trigonal K2 Mg2 O7 Si2 (space group P$\bar{3}$1m, No. 162) by HSE → calculated band-gap energy 7.06 eV